Calculated properties

SnGeTeS (space group R3m)
functional: r2SCAN+rVV10
shear modulus μ: 24 GPa
Young's modulus of elasticity: 59 GPa

In2S (space group P-3m1)
functional: DFT (PBEsol)
shear modulus μ: 12 GPa
Young's modulus of elasticity: 31 GPa